DFT results

1. bare TiN(100), surface Ti atom (bonded to 5 N, and to F of the adsorbate; 0.1 Å below the adsorbate-free surface's top heavy atom; one of 4 alike) beside intact adsorbed TaF5, coverage 0.86 per nm²: r2SCAN+rVV10 min. Ti-N bond distance 2.04 angstrom, longest Ti–N bond length 2.21 angstrom, Ti(surface)-F(adsorbate) bond distance 2.18 angstrom